{"compound": "In2IClBr4", "space_group": "P1", "method": "r²SCAN+rVV10", "remark": "doubtful: it includes the strain energy of another functional's geometry", "mixing energy relative to InClBr2 and InIBr2 in the Cm structure [meV per atom]": 0.933}